DFT results

| Crystal | Symmetry | System | Theory | Remark | Result |
|---|---|---|---|---|---|
| monoclinic zirconium(IV) oxide | P2_1/c | chlorine-germanium pair (Cl_O–Ge_Zr), charge 0, spin 1/2, on the O site with 3 Zr at a mean 2.09 Å, about C1 symmetry, nucleus: Cl with 1 Ge at 2.43 Å, 2 Zr at 2.44 to 2.53 Å and 2 O at 2.71 to 2.72 Å, part of the defect, 2.43 Å from the atom with the most spin | hybrid DFT (HSE06) | this charge is never the stable one; the isotropic part lacks core polarization; in a test radical the isotropic part was over 25% off the all-electron value | isotropic ³⁵Cl hyperfine coupling a 96.1 MHz; axial ³⁵Cl hyperfine coupling b (A∥ = a + 2b) 13.1 MHz |
| gas-phase ligand-exchange reaction PtF6 + TiCl4 → PtClF5 + TiCl3F | - | - | PW6B95-D3(BJ)//ωB97X-D3(BJ) | not checked against measurements; strong spin-orbit coupling is left out | activation enthalpy at 298 K (from separated reactants, triplet path) -57.7 kJ/mol |
| non-crystalline In-Zn oxide of metal composition In:Zn = 2:1 | - | O atom (neighbours Zn at 2.01 Å (which has 4 O), In at 2.11 Å (5 O), In at 2.20 Å (5 O), In at 2.32 Å (4 O); 3.29 Å from the defect) at an O vacancy (charge 0; the missing O was bonded to 3 In; nearest metals In at 1.4 Å, In at 2.1 Å, In at 2.4 Å, In at 3.3 Å and In at 3.3 Å) | r2SCAN with a full core hole | such values missed their lab check; a learned potential made the glass | shift of the onset of the O K-edge absorption (relative to the same atom without the defect) -0.17 eV; shift of the centroid of the O K-edge absorption (relative to the same atom without the defect) 0.13 eV |
| reaction of GaH(C2H5)2 with H2 to form GaH2(C2H5) and C2H6 in the gas phase | - | - | ωB97M-V//ωB97X-D3(BJ) | - | Eckart tunneling factor at the highest transition state (100 °C) 6.5; Eckart tunneling factor at the highest transition state (200 °C) 2.7; Eckart tunneling factor at the highest transition state (300 °C) 1.9; Eckart tunneling factor at the highest transition state (400 °C) 1.6 |
| GaMe3 adsorbed on AlN(10-10), with one NH2 on each top Al and one H on each top N | - | coverage 1.08 per nm², intact | r2SCAN+rVV10 | - | deformation energy of the surface 0.43 eV; deformation energy of the adsorbate 0.35 eV; interaction energy of the deformed adsorbate and surface -1.86 eV; nonlocal dispersion term of the adsorption energy -0.38 eV |
| Th diffusion along the coincidence interface of Ir(111) with Al-terminated α-Al2O3(0001) | - | commensurate 3:1 interface supercell, rotated 30°, Al2O3 strained -1.1%/-1.1% | DFT (r2SCAN) | this method missed its lab check; an idealized interface; the cell's two interfaces act on each other across the thin layer | migration barrier of the pair of substitutional Th and a vacancy on Ir sites (along [-101]) 2.87 eV; migration barrier of the pair of substitutional Th and a vacancy on Ir sites (along [1-21]) 2.87 eV |
| Al(CH3CH(CH2)CH3)3(ad) + RuCl4(ad) → Al(CH3CH(CH2)CH3)3Cl(ad) + RuCl3(ad) on RuAl(110) (Al/Ru-terminated) | - | - | r2SCAN+rVV10//rev-vdW-DF2 | the same calculation in rev-vdW-DF2 missed its lab check; only an estimate, as no saddle converged; the slab's lower magnetic state isn't used; further bonds break past the saddle | activation barrier from the separately adsorbed reactants 1.93 eV |
| [Zr(C2H3O2)2(H2O)4]2+ cation in aqueous media | - | dodecahedral, singlet, ligand bound by 4 carboxyl O; ligand, in any protonation state: acetate | B3LYP-D4/C-PCM with 12 explicit outer waters | - | mean bond length from Zr to the ligand's carboxyl O 2.258 Å; mean bond length from Zr to water 2.191 Å; number of hydrogen bonds donated to the outer waters 8; number of hydrogen bonds accepted from the outer waters 2 |
| monoclinic hafnium(IV) oxide | - | carbon-strontium pair (C_O–Sr_Hf), ground-state configuration in each charge state | DD-r2SCAN | the pair may not be bound; not checked against measurements | relaxation volume (charge -3, Fermi level at the valence band top) 23.7 Å³; relaxation volume (charge -3, Fermi level at the conduction band bottom) 19.9 Å³ |
| reaction of WH2Br3 with H2 to form WH3Br2 and HBr in the gas phase | - | - | PBE0-D3(BJ)//ωB97X-D3(BJ) | the same calculation in ωB97M-V missed its lab check on activation energies; the saddle lies below the separated products; strong spin-orbit coupling is left out | activation enthalpy at 298 K (from separated reactants, doublet path) 96.6 kJ/mol |
| Ta(110) with 0.8 Br per nm² on its terrace | - | etch step *TaBr4 + *Br → TaBr5(g) (the Ta is an adatom, and takes Br from the terrace), 1.23 nm² cell | RPBE//r2SCAN+rVV10 | not checked against measurements; its electronic state is in doubt | reaction energy (to the adsorbed product in its lowest form found) 0.50 eV; desorption energy of the gaseous product (from its lowest adsorbed form found) 3.46 eV |
| amorphous In-Ga-Zn-O (In:Ga:Zn = 2:3:1) | - | O atom (bonded to 2 Ga and 1 Zn; 3.08 Å from the defect) at an O vacancy holding one H (charge -1; as H on metal; the missing O was bonded to 1 In, 2 Ga and 1 Zn; nearest metals Ga at 1.6 Å, Ga at 1.8 Å, Zn at 2.5 Å, In at 2.8 Å and Ga at 3.3 Å) | LAK on r2SCAN geometries | such values missed their lab check; a learned potential made the glass; metals trap two of the electrons, and in HSE06 such forms are almost never as stable as charge +1 | quadrupole coupling C_Q of ¹⁷O 4.72 MHz |